Task: estimate the r²SCAN+rVV10 result for ferroelectric orthorhombic (Pca2_1) Hf$_{0.5}$Zr$_{0.5}$O$_{2}$(111) sandwiched between short-circuited Rh(111) electrodes (6 cation planes thick, ordered alloy, fcc Rh strained to fit the film, abrupt single-domain model, polarization counted from cubic fluorite, with 1/2 F added for each outermost cation at its top interface, polarized toward the top interface) (remark: not checked against measurements; the film became distorted at an interface; includes any change in the interface's reconstruction).
Answer: energy change from the stoichiometric interface (relative to F2 at 0 K, uncorrected) -3.55 eV per F added